Calculated properties

amorphous HfAl2O5 network, reaction Hf-O + HBr → Hf-Br + H-O of one molecule with one Hf-O bond, at one 2.96 Å bond picked as typical, with the attacked Hf bonded to 6 O, and the leaving O to 3 Al at angles of 74°, 77° and 136° to the bond, in the product
functional: r²SCAN+rVV10
remark: a learned potential made the glass; other bonds change too; the molecule falls apart with no barrier; the search may have missed a lower form
Hf···O separation of the attacked centre and the leaving atom: 3.47 Å
distance between the attacked Hf and the Br of the molecule: 2.66 Å
separation between the incoming molecule's Br and the transferred H: 2.15 Å
r(leaving O···transferred H): 1.00 Å

alpha-Al2O3 (R-3c), C on O's site next to Ga on Al's site, charge +1, spin 1/2, about C1 symmetry, nucleus: Al with 6 O at 1.81 to 2.00 Å, 2.93 Å from the atom with the most spin
functional: HSE06
remark: this charge is never the stable one
²⁷Al quadrupolar coupling constant: 6.06 MHz
EFG asymmetry parameter η: 0.68
∫(ρ↑ − ρ↓) dV over the atom's Voronoi cell: 0.006 electrons
l = 0 projected spin population in the atom's PAW sphere: 0.002 electrons
N_p↑ − N_p↓ in the atom's PAW sphere: 0.003 electrons
d-orbital spin population in the atom's PAW sphere: 0.001 electrons

β-Ga2O3, interstitial As, q = +5, n_def = 1 × 10²⁰ cm⁻³, no scattering by free carriers
functional: HSE06 (partly with r²SCAN force constants) + T-matrix and Boltzmann transport
remark: the same calculation in r2SCAN missed its lab check on dopants that give free carriers; the defect's scattering is probably a little low
average phonon-defect scattering rate at 1.5 THz: 53 ns⁻¹
average phonon-defect scattering rate at 2 THz: 230 ns⁻¹
average phonon-defect scattering rate at 3 THz: 260 ns⁻¹
average phonon-defect scattering rate at 4 THz: 270 ns⁻¹
average phonon-defect scattering rate at 6 THz: 300 ns⁻¹

Fe interstitial in a-Al2O3, q = +2, midgap Fermi level, mean over the most stable site in each supercell
functional: r²SCAN+rVV10 on r²SCAN geometries
remark: not checked against measurements; a learned potential made the glass; the glass settled further in some cells
incorporation energy with respect to bulk Fe: 0.98 eV
solution energy with a gas-phase Fe atom as reference: -3.90 eV

the reaction Cu(CH3N(CH3)CH2C(CH3)O)(dmap)* → Cu(dmap)* + CH3N(CH3)CH2C(CH3)O* on Al/Cu-terminated η2-CuAl(001) (axes b < c < a), dmap: 1-dimethylamino-2-propoxide
functional: r²SCAN+rVV10//rev-vdW-DF2
remark: the same calculation in rev-vdW-DF2 missed its lab check; the saddle has no imaginary mode on a rigid slab
activation energy from the adsorbed reactant: 0.88 eV

Ti2CN (I41/amd, no. 141), vacancy-mediated migration of Fe, ordered-alloy cell, substitutional defect at Ti as a complex with a Ti monovacancy
functional: optB86b-vdW on r²SCAN geometries
remark: not checked against measurements
solute–vacancy binding energy (positive = attractive): 0.16 eV

gaseous VCl3(NCO), name: trichloro(isocyanato)vanadium
functional: G0W0@ωB97X-D3(BJ)//ωB97X-D3(BJ)
remark: not checked against measurements
binding energy of occupied level 7, counted from the highest, with levels of like energy grouped: 13.0 eV
binding energy of occupied level 8, counted from the highest, with levels of like energy grouped: 13.0 eV
binding energy of occupied level 9, counted from the highest, with levels of like energy grouped: 13.3 eV
binding energy of occupied level 10, counted from the highest, with levels of like energy grouped: 13.4 eV
binding energy of occupied level 11, counted from the highest, with levels of like energy grouped: 13.6 eV
binding energy of occupied level 12, counted from the highest, with levels of like energy grouped: 13.6 eV

amorphous oxide of In and Ga in the atomic ratio 1:1, Ga atom (bonded to 6 O; to 5 O without the defect; 4.00 Å from the defect) at an O vacancy holding two H (charge 0; as two H on metals; the missing O was bonded to 3 Ga; nearest metals Ga at 1.6 Å, Ga at 2.1 Å, Ga at 2.4 Å, In at 3.3 Å and Ga at 3.4 Å)
functional: HSE06 on r²SCAN geometries
remark: such values missed their lab check; a learned potential made the glass; includes a lasting rearrangement of the glass
⁷¹Ga QCC (C_Q): -26.2 MHz

amorphous multicomponent oxide with In, Ga and Zn cations in a mole ratio of 3:2:1, O atom (bonded to 3 In; 3.19 Å from the defect) at an O vacancy (charge +2; the missing O was bonded to 1 In and 2 Ga; nearest metals Ga at 1.9 Å, Ga at 2.1 Å, In at 2.1 Å, In at 3.3 Å and Ga at 3.5 Å)
functional: HSE06 on r²SCAN geometries
remark: such values missed their lab check; a learned potential made the glass; includes a lasting rearrangement of the glass
NQCC C_Q for ¹⁷O: 5.10 MHz

gaseous MoMeF2, name: difluoro(methyl)molybdenum
functional: G0W0@ωB97X-D3(BJ)//ωB97X-D3(BJ)
remark: not checked against measurements
binding energy of occupied level 13, counted from the highest, with levels of like energy grouped: 15.6 eV
binding energy of occupied level 14, counted from the highest, with levels of like energy grouped: 16.0 eV
binding energy of occupied level 15, counted from the highest, with levels of like energy grouped: 22.4 eV
binding energy of occupied level 16, counted from the highest, with levels of like energy grouped: 35.3 eV
binding energy of occupied level 17, counted from the highest, with levels of like energy grouped: 35.8 eV

single layer of SnS-type PbTe, undistorted form, cell fixed to the polar phase
functional: GGA-PBEsol
remark: not checked against measurements; it has no polar well
relative energy (polar phase set to zero): 0.00 meV per 4-atom cell

4H-SiC, complex formed by the C self-interstitial and interstitial O, spin magnetic moments of 0 and 1 μB in charge states 0 and -1, respectively, metastable in charge state 0
functional: HISS
remark: such values missed their lab check
energy released on relaxing charge state 0 from the equilibrium geometry of charge state -1 to its own: 0.54 eV
Huang–Rhys factor for lattice relaxation after the charge-state change -1 → 0, evaluated in charge state 0: 6.7
effective phonon energy ħΩ in charge state 0, along the 0/-1 configuration coordinate: 75 meV
energy released on relaxing charge state -1 from the equilibrium geometry of charge state 0 to its own: 0.56 eV
Huang–Rhys factor for lattice relaxation after the charge-state change 0 → -1, evaluated in charge state -1: 6.7
effective phonon energy ħΩ in charge state -1, along the 0/-1 configuration coordinate: 80 meV

a 6-atom Mg cluster on α-cristobalite SiO2(101) with 4.9 single silanols per nm², lowest form found, unreacted with the surface
functional: GGA-PBEsol
remark: the same calculation in r2SCAN+rVV10 missed its lab check; may include a change of the surface itself
cluster binding energy per atom vs. separated adatoms on the surface (positive = bound): 0.47 eV
energy required to detach a single atom from the cluster onto the bare surface as an isolated adatom: 0.45 eV
excess energy per atom relative to the bulk metal: 1.06 eV
E_b = (E_slab + n E_atom − E_cluster/slab)/n: 0.66 eV
reaction energy for dissociation into adsorbed fragments of 4 and 2 atoms: 0.87 eV
reaction energy for dissociation into adsorbed fragments of 3 and 3 atoms: 1.62 eV

amorphous Zr2Al2O7 network, one N2 molecule, at the bottleneck in one periodic cell, closest contact 2.17 Å between N of the gas and O of the glass, opening centred 1.51 Å from the nearest atom of the undisturbed structure
functional: r²SCAN+rVV10
remark: not checked against measurements; a learned potential made the glass; bonds of the glass change; for the intact gas, which may also react with the glass; the gas is partly an ion, which semilocal DFT favours; a lower path may be missing
E_TS − E_gas for permeation (TS: highest point of the easiest path through the glass, gas: free-gas reference state): 5.72 eV
diffusion barrier (highest point on the lowest-barrier path through the glass, relative to the lowest-energy site): 3.90 eV
ΔZPE (permeation barrier): 0.09 eV

adsorbate-free Al(111) surface, ordered monolayer of the thiol C6H5F9S (R-SH → RS* + ½ H2, R = 1H,1H,2H,2H-perfluorohexyl), areal density 2.9 nm⁻², 1-molecule supercell
functional: rev-vdW-DF2
tail gauche bond count: 0 per cell
number of adsorbate–surface bonds averaged over the molecules: 2 per molecule
mean bonding distance between sulfur in the molecule and aluminum in the surface: 2.46 Å

bare (0001) surface of θ-TaN ending in an Ta layer, ordered monolayer of the thiol C10H5F17S (R-SH → RS* + ½ H2, R = 1H,1H,2H,2H-perfluorodecyl), areal density 3.84 nm⁻², 2-molecule supercell
functional: rev-vdW-DF2
remark: not checked against measurements; the uncoated surface has a lower, rebuilt form
ΔE_rxn per molecule (vs uncoated surface + gas, negative if favourable): -3.61 eV
reaction energy per unit area relative to the uncoated surface and gas-phase molecules (negative = favorable): -13.9 eV/nm²

Mo (Im-3m, no. 229), interstitial B paired with interstitial C, 108-site cell, pair separation 2.87 Å, 2 common host neighbours, B with 6 and C with 6 Mo neighbours
functional: r²SCAN
remark: not checked against measurements; the interaction reaches far, so further shells and periodic images may matter
pair binding energy (positive when binding is favorable): 0.405 eV

monoclinic ZrO2 (P21/c), Ga on Zr's site next to Ti on Zr's site, charge 0, spin 1/2, about C1 symmetry
functional: HSE06
remark: a lower, rearranged state exists
integrated spin density summed over all Ga sites: 0.00 electrons
integrated spin density summed over all O sites: 1.05 electrons
integrated spin density summed over all Ti sites: -0.04 electrons
integrated spin density summed over all Zr sites: -0.01 electrons

a regular Si-Si bond near the interface of SiO2 on relaxed Si0.5Ge0.5(001), 0.7 Å into the Si0.5Ge0.5 from interface 2, at a site bonded to 1 Ge + 1 O + 2 Si
functional: HISS
remark: one site in one model; shallow levels aren't counted
defect charge q stable over the whole Si0.5Ge0.5 bandgap: 0.00 e

hydroxylated (001) surface of monoclinic HfO2 with 7.6 bridging OH groups per nm², surface Hf atom (bonded to 6 O, and to Cl of the adsorbate; 1.2 Å below the adsorbate-free surface's top heavy atom) beside intact adsorbed Cl2, surface coverage 0.95 nm⁻²
functional: r²SCAN ΔSCF on r²SCAN+rVV10 geometries
remark: its lab check passed, but had no case like this; its calibration, in a metal, may not carry over; less sure for a transition metal in a compound
Hf 4f7/2 core ionization energy (relative to the vacuum level of the surface with no adsorbate, calibrated using one experimental peak): 21.46 eV

yttrium adatom on palladium (100)
functional: transition-state theory on RPBE with PBEsol's prefactor
remark: the same calculation in r2SCAN+rVV10 missed its lab check on barriers; the program warned about an electronic state; the slab's magnetism may be an artefact; the prefactor is assumed, and may be tenfold off
adatom-surface atom exchange rate per path at 25 °C: 2.2 s⁻¹
adatom-surface atom exchange rate per path at 100 °C: 560 s⁻¹
adatom-surface atom exchange rate per path at 250 °C: 320000 s⁻¹
adatom-surface atom exchange rate per path at 400 °C: 1.1e+07 s⁻¹

amorphous oxide of In and Ga in the atomic ratio 3:1, O atom (bonded to 1 In and 2 Ga; 3.76 Å from the defect) at interstitial H (charge -1; as a hydroxyl; nearest metals In at 2.5 Å, Ga at 2.7 Å, In at 2.8 Å, In at 2.8 Å and In at 3.1 Å)
functional: LAK on r²SCAN geometries
remark: such values missed their lab check; a learned potential made the glass; metals trap two of the electrons, and in HSE06 such forms are almost never as stable as charge +1
NQCC C_Q for ¹⁷O: 4.39 MHz

Co(CH3CH(CH3)NC(CH2)NCH(CH3)CH3) adsorbed on Co/Si-terminated CoSi2(110)
functional: rev-vdW-DF2
longest C-N bond length in the adsorbate: 1.51 Å

amorphous oxide of In and Zn in the atomic ratio 1:5, Zn atom (bonded to 4 O; 2.53 Å from the defect) at an O vacancy (charge +2; the missing O was bonded to 1 In and 3 Zn; nearest metals Zn at 1.7 Å, Zn at 1.9 Å, Zn at 2.5 Å, In at 2.7 Å and Zn at 3.3 Å)
functional: r²SCAN
remark: such values missed their lab check; a learned potential made the glass; includes a lasting rearrangement of the glass
⁶⁷Zn NMR quadrupolar coupling parameter C_Q: 13.6 MHz
EFG asymmetry parameter η: 0.88

one Ta atom dissolved in the fluorosilicate dielectric (SiOF) with 7% F, charge state +1, averaged over the lowest-energy site in each cell
functional: r²SCAN
remark: this method missed its lab check; the glass is a bond-switching model
nearest-neighbor distance of Ta: 1.85 Å

transition state in the aqueous oxidation of the Ge-Si bond of GeH(SiH3)(OH)-SiH3 (a cluster model of SiGe) by H2SO5, 3 further explicit waters, etchant at 1 mol/L, its parts already together, one-step oxidation; at this point: Ge-O forms, Si-O forms, Ge-Si breaks, O-O breaks and 3 H transfers
functional: B3LYP-D4/C-PCM
Ge–Si distance to the leaving group: 2.497 Å
modulus of the imaginary frequency ω_i: 287 cm^-1
length of the forming Ge–O bond: 2.580 Å
entering group–reaction centre–leaving group angle: 43 degrees

zircon-type ZrSiO4, complex formed by a substitutional F impurity at the O site and an O vacancy, charge -2, spin 1/2, about Cs symmetry, nucleus: O with 1 Si at 1.62 Å and 2 Zr at 2.13 to 2.26 Å, 3.88 Å from the atom with the most spin, mean of 2 alike
functional: PBEsol on HSE06 geometries
remark: the sign means little, as η is near 1
¹⁷O quadrupole coupling constant: -2.29 MHz

protonolysis reaction Al(CH3)2Cl + CH3C(O)OH → Al(CH3C(O)O)(CH3)2 + HCl in the gas phase
functional: PBE0-D3(BJ)//ωB97X-D3(BJ)
remark: the same calculation in ωB97M-V missed its lab check on activation energies
enthalpy of activation at 298 K (singlet pathway, from separated reactants): -21.5 kJ mol⁻¹

the reaction 5 MoOCl4(g) + 13 SiH4(g) → Mo5Si3(s) + 5 SiCl4(g) + 5 SiO(g) + 26 H2(g)
functional: r²SCAN+rVV10//rev-vdW-DF2
remark: this method missed its lab check, putting depositions too far uphill
electronic reaction energy ΔE_r: -8.25 eV
Gibbs free energy of reaction at 200 °C and 1 bar partial pressure of each gas: -18.66 eV
Gibbs free energy of reaction at 300 °C and 1 bar partial pressure of each gas: -20.62 eV
Gibbs free energy of reaction at 400 °C and 1 bar partial pressure of each gas: -22.64 eV

Bi2O2Se (I4/mmm, no. 139), (001)-oriented surface, anti-ThCr2Si2-type structure, 18.4 Å slab, with a stepped cut in a cell of 3.89 × 7.79 Å, for the outermost Se atom
functional: r²SCAN
remark: the clean faces are a reconstruction, which may need heat to form; may depend on the slab's thickness
Bader effective charge Q: -0.87 e
nearest Se–Bi separation: 2.805 Å

YF3(010), reaction Y(Me2amd)3* → Y vacancy + Y(Me2amd)3(g) (Me2amd = N,N'-dimethylacetamidinate) at a top Y atom (originally bonded to 8 F), 1.66 nm² cell
functional: HSE06-D3(BJ)//r²SCAN+rVV10
remark: not checked against measurements; a state may be metastable
ΔE_des of the etch product: 3.23 eV

the reaction Cu(hfac)(cod)* → Cu(CF3C(O)CC(CF3)O)(cod)* + H* on Al-terminated θ-CuAl2(001) precovered with 21.9 Cu per nm², 1.83 nm² cell, cod: 1,5-cyclooctadiene, hfac: hexafluoroacetylacetonate
functional: rev-vdW-DF2
remark: the barrier may be far too high, as the path may not begin at the reactant's lowest pose; counts from the reactant's rearranged layer; the top may be too high, as its layer is in a higher form than the reactant's; the layer is metastable
C–H distance in the transition state, breaking bond: 1.68 Å
magnitude of the TS imaginary frequency with the slab atoms held fixed: 698 cm^-1
net Bader charge of the adsorbate at the transition state: -0.68 e
ZPE correction to the forward barrier: -0.17 eV